First-principles data

compound; symmetry; system; method; remark; result
Ag3Au(0001) surface; P63/mmc, hexagonal; 4.7 Å film; LDA; doubtful; electronic density of states near the Fermi level (within about 0.2 eV) 0.271 states/eV per atom
NbTiO4(100) surface; Cmmm, orthorhombic; 10.0 Å film; PBEsol; -; electronic density of states near the Fermi level (within about 0.2 eV) 0.455 states/eV per atom
ZrSeTe; P-3m1, trigonal; -; PBE+D3(BJ); -; electronic density of states near the Fermi level (within about 0.2 eV) 0.257 states/eV per atom
Cr2MoNbN2(110) surface; P4mm, tetragonal; 8.5 Å film; LDA; doubtful; electronic density of states near the Fermi level (within about 0.2 eV) 0.695 states/eV per atom
MnP-type iridium monosilicide(001) surface; Pnma, orthorhombic; 12.5 Å film; r²SCAN; -; electronic density of states near the Fermi level (within about 0.2 eV) 0.426 states/eV per atom
NiPdCo(11-20) surface; P3m1, trigonal; 5.2 Å film; vdW-DF2; -; "electronic density of states near the Fermi level (within about 0.2 eV) 1.157 states/eV per atom; spin polarisation near the Fermi level -79.15 %; largest local magnetic moment (spin contribution) 2.003 μ_B"
L12 Au3Pd; Pm-3m, cubic; -; PBEsol; doubtful; electronic density of states near the Fermi level (within about 0.2 eV) 0.327 states/eV per atom
ordered In0.5Ga0.5(110) surface; Pm-3m, cubic; 7.5 Å film; LDA; -; electronic density of states near the Fermi level (within about 0.2 eV) 0.466 states/eV per atom
IrRu(11-20) surface; R-3m, rhombohedral; 5.4 Å film; r²SCAN; -; electronic density of states near the Fermi level (within about 0.2 eV) 1.123 states/eV per atom
GaCoHf(10-10) surface; P-62m, hexagonal; 11.9 Å film; PBEsol; -; electronic density of states near the Fermi level (within about 0.2 eV) 0.737 states/eV per atom
rock-salt lanthanum monotelluride; -; -; MS2; -; "electronic density of states near the Fermi level (within about 0.2 eV) 0.645 states/eV per atom; ⟨vF⟩ 6.993 10⁵ m/s"
WTaS4; Cm, monoclinic; -; optB88-vdW; -; electronic density of states near the Fermi level (within about 0.2 eV) 0.407 states/eV per atom